Simulation summary

| crystal | system | functional | remark | result |
|---|---|---|---|---|
| ruthenium–rhodium neutral-atom pair in isolation | lowest-energy state found, with respect to the isolated atoms | scalar-relativistic r2SCAN | not checked against measurements | pair potential V(r) at r = 0.7 Å 945.4 eV; pair potential V(r) at r = 0.8 Å 544.0 eV; pair potential V(r) at r = 0.9 Å 316.8 eV; pair potential V(r) at r = 1 Å 188.1 eV; pair potential V(r) at r = 1.1 Å 112.3 eV; pair potential V(r) at r = 1.2 Å 66.67 eV |
| nickel–lutetium neutral-atom pair in isolation | lowest-energy state found, with respect to the isolated atoms | scalar-relativistic r2SCAN | not checked against measurements | pair potential V(r) at r = 0.3 Å 10822.0 eV; pair potential V(r) at r = 0.35 Å 7144.8 eV; pair potential V(r) at r = 0.4 Å 4802.5 eV; pair potential V(r) at r = 0.45 Å 3327.3 eV; pair potential V(r) at r = 0.5 Å 2371.7 eV; pair potential V(r) at r = 0.6 Å 1267.6 eV |
| an isolated pair of neutral S and Pd atoms | lowest electronic state found, relative to the separate atoms | scalar-relativistic Hartree-Fock | not checked against measurements | pair potential V(r) at r = 0.6 Å 772.6 eV; pair potential V(r) at r = 0.7 Å 470.8 eV; pair potential V(r) at r = 0.8 Å 288.5 eV; pair potential V(r) at r = 0.9 Å 172.0 eV; pair potential V(r) at r = 1 Å 103.7 eV; pair potential V(r) at r = 1.1 Å 63.79 eV |
| zirconium–iodine neutral-atom pair in isolation | lowest-energy state found, with respect to the isolated atoms | scalar-relativistic r2SCAN | not checked against measurements | pair potential V(r) at r = 0.8 Å 620.9 eV; pair potential V(r) at r = 0.9 Å 394.6 eV; pair potential V(r) at r = 1 Å 262.3 eV |
| manganese–ruthenium neutral-atom pair in isolation | lowest-energy state found, with respect to the isolated atoms | scalar-relativistic Hartree-Fock | not checked against measurements | pair potential V(r) at r = 2 Å 3.064 eV |
| an isolated pair of neutral Al and Nb atoms | lowest electronic state found, relative to the separate atoms | scalar-relativistic ωB97M-V | not checked against measurements | pair potential V(r) at r = 1.1 Å 68.00 eV; pair potential V(r) at r = 1.2 Å 43.99 eV; pair potential V(r) at r = 1.3 Å 28.51 eV; pair potential V(r) at r = 1.4 Å 18.60 eV; pair potential V(r) at r = 1.5 Å 11.98 eV; pair potential V(r) at r = 1.6 Å 7.488 eV |
| an isolated pair of neutral Mn and Rh atoms | lowest electronic state found, relative to the separate atoms | scalar-relativistic PBE0 | not checked against measurements | pair potential V(r) at r = 0.25 Å 11401.4 eV; pair potential V(r) at r = 0.3 Å 7355.7 eV; pair potential V(r) at r = 0.35 Å 4933.5 eV; pair potential V(r) at r = 0.4 Å 3436.9 eV; pair potential V(r) at r = 0.45 Å 2457.6 eV; pair potential V(r) at r = 0.5 Å 1804.5 eV |
| nickel–platinum neutral-atom pair in isolation | lowest-energy state found, with respect to the isolated atoms | scalar-relativistic MP2 | not checked against measurements | pair potential V(r) at r = 0.9 Å 254.5 eV |
| chlorine–nickel neutral-atom pair in isolation | lowest-energy state found, with respect to the isolated atoms | scalar-relativistic Hartree-Fock | not checked against measurements | pair potential V(r) at r = 1.8 Å -0.509 eV |
| magnesium–chlorine neutral-atom pair in isolation | lowest-energy state found, with respect to the isolated atoms | scalar-relativistic CCSD(T) | not checked against measurements | pair potential V(r) at r = 1.5 Å 5.466 eV; pair potential V(r) at r = 1.6 Å 2.116 eV; pair potential V(r) at r = 1.8 Å -1.516 eV; pair potential V(r) at r = 2 Å -2.874 eV |
| helium–lanthanum neutral-atom pair in isolation | lowest-energy state found, with respect to the isolated atoms | scalar-relativistic PBE0 | not checked against measurements | pair potential V(r) at r = 0.8 Å 65.36 eV; pair potential V(r) at r = 0.9 Å 42.83 eV; pair potential V(r) at r = 1 Å 28.93 eV; pair potential V(r) at r = 1.1 Å 19.98 eV; pair potential V(r) at r = 1.2 Å 13.92 eV; pair potential V(r) at r = 1.3 Å 9.696 eV |
| oxygen–tungsten neutral-atom pair in isolation | lowest-energy state found, with respect to the isolated atoms | scalar-relativistic Hartree-Fock | not checked against measurements | pair potential V(r) at r = 0.5 Å 869.7 eV; pair potential V(r) at r = 0.6 Å 475.9 eV; pair potential V(r) at r = 0.7 Å 265.2 eV |